| Crystal | Symmetry | Method | Enthalpy of formation [eV per atom] |
|---|---|---|---|
| Ga2Sb2S3Te3 | No. 166 | rVV10 | -0.24 |